Calculated properties

Q: What does WC give for orthorhombic HfNiGe2 (No. 59)?
A: The electronic density of states near the Fermi level (within about 0.4 eV) is 0.408 states/eV per atom.

Task: estimate the PBEsol+D3(BJ) result for hexagonal copper monoxide (CuO) (No. 194) (under an applied pressure of 4.5 GPa) (remark: doubtful).
Answer: electronic density of states near the Fermi level (within about 0.4 eV) 0.941 states/eV per atom

Task: estimate the LDA result for monoclinic FeNiO2 (No. 12) (uniaxially strained by +0.5% along [010]) (remark: doubtful: the average over energy may be far from the value at the Fermi level itself, and can even change the other way).
Answer: electronic density of states near the Fermi level (within about 0.4 eV) 0.808 states/eV per atom

Task: estimate the PBEsol result for hexagonal La2Ru3Pt3B4 (No. 191) (-2% (10-10) biaxial strain).
Answer: electronic density of states near the Fermi level (within about 0.4 eV) 0.435 states/eV per atom, strain energy 11.67 meV/atom and average in-plane stress (tensile positive) -7.220 GPa

Task: estimate the SCAN result for cubic Hf3NbO8 (No. 221) (under an applied pressure of 3 GPa) (remark: doubtful: the average over energy may be far from the value at the Fermi level itself, and can even change the other way).
Answer: electronic density of states near the Fermi level (within about 0.4 eV) 0.329 states/eV per atom

Task: estimate the LDA result for WTiMo2Te8 (Cm).
Answer: electronic density of states near the Fermi level (within about 0.4 eV) 0.450 states/eV per atom

Task: estimate the PBEsol result for antiperovskite Mn3GaC (spin-restricted).
Answer: electronic density of states near the Fermi level (within about 0.4 eV) 1.525 states/eV per atom and energy difference ΔE with respect to the ferromagnetically initialised state 136.3 meV per Mn atom

Q: What does LDA give for trigonal Sn6C5Ge (No. 156) (under an applied pressure of 4 GPa)?
A: The electronic density of states near the Fermi level (within about 0.4 eV) is 0.161 states/eV per atom.

Task: estimate the PBE result for orthorhombic ZrMo3Fe3Ge6 (No. 35) (shear strain of +1.2% between the [010] and [100] directions) (remark: not the ground state).
Answer: electronic density of states near the Fermi level (within about 0.4 eV) 0.630 states/eV per atom, near-EF spin polarization -21.85 %, max. atomic spin moment ms 2.236 μ_B, strain energy 0.652 meV/atom and shear component of the stress tensor 1.116 GPa

Task: estimate the WC result for simple cubic elemental antimony.
Answer: electronic density of states near the Fermi level (within about 0.4 eV) 0.518 states/eV per atom

Task: estimate the rSCAN result for HfZr3N4 (P-6m2).
Answer: electronic density of states near the Fermi level (within about 0.4 eV) 0.258 states/eV per atom

Q: What does PBE give for trigonal ordered Ta1.5Nb1.5RuC2 (No. 164)?
A: The electronic density of states near the Fermi level (within about 0.4 eV) is 0.554 states/eV per atom.

Q: What does PBEsol give for hexagonal HfNi6Ge3Si3 (No. 187)?
A: The electronic density of states near the Fermi level (within about 0.4 eV) is 0.555 states/eV per atom.

Q: What does LAK give for monoclinic ZrAl5C6 (No. 12) (shear strain of +4.5% between the [010] and [001] directions)?
A: The electronic density of states near the Fermi level (within about 0.4 eV) is 0.490 states/eV per atom.

Task: estimate the PBEsol result for W3MoGeSi7 (Pm) (-3% biaxial strain in the (010) plane).
Answer: electronic density of states near the Fermi level (within about 0.4 eV) 0.118 states/eV per atom, strain energy 48.57 meV/atom and average in-plane stress (tensile positive) -20.53 GPa

Q: What does BLYP give for rhombohedral LaFeS3 (No. 160) (under an applied pressure of 4.5 GPa)?
A: The electronic density of states near the Fermi level (within about 0.4 eV) is 0.644 states/eV per atom and the max. atomic spin moment ms is 2.122 μ_B.

Q: What does PBEsol give for KInP2Te7 (C2)?
A: The electronic density of states near the Fermi level (within about 0.4 eV) is 0.358 states/eV per atom.

Q: What does PBE give for orthorhombic TiTaO4 (No. 31)?
A: The electronic density of states near the Fermi level (within about 0.4 eV) is 0.468 states/eV per atom, the near-EF spin polarization is 36.72 % and the max. atomic spin moment ms is 0.371 μ_B.

Q: What does r²SCAN give for trigonal ZrW5N6 (No. 162)?
A: The electronic density of states near the Fermi level (within about 0.4 eV) is 0.421 states/eV per atom.

Task: estimate the rev-vdW-DF2 result for monoclinic Hf5Pt3Si8 (No. 6).
Answer: electronic density of states near the Fermi level (within about 0.4 eV) 0.360 states/eV per atom

Q: What does PBEsol give for hexagonal YNi2Al3 (No. 191) (-3% (11-20) biaxial strain) (remark: doubtful: the average over energy may be far from the value at the Fermi level itself, and can even change the other way)?
A: The electronic density of states near the Fermi level (within about 0.4 eV) is 0.482 states/eV per atom.

Task: estimate the r²SCAN result for rhombohedral CoPtSi4 (No. 166).
Answer: electronic density of states near the Fermi level (within about 0.4 eV) 0.209 states/eV per atom

Q: What does r2SCAN+rVV10 give for trigonal TaSi5C6 (No. 156)?
A: The electronic density of states near the Fermi level (within about 0.4 eV) is 0.156 states/eV per atom.

Q: What does GFN1-xTB (tight binding) give for monoclinic NbWS3Se (No. 12) (remark: doubtful: the cells may differ in a second way, such as a distortion that only some of them made, so their differences needn't come from the stated change)?
A: The electronic density of states near the Fermi level (within about 0.4 eV) is 0.554 states/eV per atom.

Q: What does PBE give for monoclinic AuCuMn2Sb2 (No. 8) (uniaxially strained by +0.5% along [001])?
A: The electronic density of states near the Fermi level (within about 0.4 eV) is 0.353 states/eV per atom, the max. atomic spin moment ms is 4.063 μ_B, the strain energy is 0.072 meV/atom and the tension-positive uniaxial stress is 0.265 GPa.

Task: estimate the PBEsol+U result for rhombohedral Ti3NO3 (No. 166).
Answer: electronic density of states near the Fermi level (within about 0.4 eV) 0.497 states/eV per atom

Task: estimate the PBEsol result for cubic Ba4Bi3 (No. 220) (-0.75% (111) biaxial strain) (remark: doubtful).
Answer: electronic density of states near the Fermi level (within about 0.4 eV) 0.613 states/eV per atom

Q: What does r²SCAN give for cubic tungsten(IV) oxide (WO2) (No. 205)?
A: The electronic density of states near the Fermi level (within about 0.4 eV) is 1.005 states/eV per atom.

Q: What does PBEsol give for monoclinic MoCrSb4 (No. 10) (-1.5% (001) biaxial strain)?
A: The electronic density of states near the Fermi level (within about 0.4 eV) is 0.798 states/eV per atom, the max. atomic spin moment ms is 2.472 μ_B, the strain energy is 5.239 meV/atom and the average in-plane stress (tensile positive) is -2.410 GPa.

Q: What does r2SCAN+D3(BJ) give for trigonal ordered LiGaS0.25Se1.75 (No. 156)?
A: The electronic density of states near the Fermi level (within about 0.4 eV) is 0.110 states/eV per atom.

Q: What does PBE give for Nb7MoN8 (Pmm2) (+1.6% biaxial strain in the (010) plane, other dimensions held)?
A: The electronic density of states near the Fermi level (within about 0.4 eV) is 0.257 states/eV per atom, the strain energy is 12.44 meV/atom and the average in-plane stress (tensile positive) is 11.60 GPa.

Task: estimate the PBE result for trigonal ZrTa5C6 (No. 164) (-2% (0001) biaxial strain).
Answer: electronic density of states near the Fermi level (within about 0.4 eV) 0.299 states/eV per atom, strain energy 17.96 meV/atom and average in-plane stress (tensile positive) -12.79 GPa